Calculated properties

An indium-for-iron substitution (InFe) in FeZrBr6 (C2/m) (on 1 of 4 sublattice sites) was studied in r²SCAN+rVV10, where its total magnetic moment per cell equals 3.047 μ_B and its largest atomic spin magnetic moment equals 3.573 μ_B.

The (001) surface of PtCu (I41/amd) (9.5 Å film) was studied in DFT (PBEsol), where its density of states N(E) averaged over approximately EF ± 0.2 eV equals 1.210 states/eV per atom.

Within DFT (PBEsol), a (101)-oriented film of Fe8N (about 8 Å thick, with aluminum in place of the outermost iron) is found to have a work function φ of 4.7 eV.

Within DFT (r2SCAN), Pt substituting for Pd (site 1 of 2) in NbWPd2Si2 (P21/m) (1 in 8) is found to have a length of lattice vector a of 6.402 Å, a lattice parameter b of 3.716 Å, a unit-cell edge length c of 7.452 Å, an average distance from the dopant site to its 4 nearest neighbors of 2.421 Å and a ΔV_atom/V_atom of 0.258 %.

The (100) surface of CaPdAuGa2 (P4/nmm) (4.2 Å film) was studied in HISS (remark: doubtful), where its work function φ equals 3.7 eV.

chalcopyrite silver gallium selenide was studied in GW (G0W0 from r²SCAN), where its calculated widest band gap in the vicinity of the Fermi level equals 1.199 eV and its calculated HOMO-LUMO energy gap ΔEHL equals 1.199 eV. In the lab, AgGaSe2 (I-42d) shows a band gap of 1.8 eV (chalcopyrite, 298 K, direct).

Within vdW-DF, Y4Sc3(101) (I4/mmm) (3.4 Å thick film) is found to have a work function φ of 2.2 eV.

Within DFT (r2SCAN), MgTl2Cl4(110) (C2/m) (10.8 Å thick film) is found to have an EA of 2.5 eV.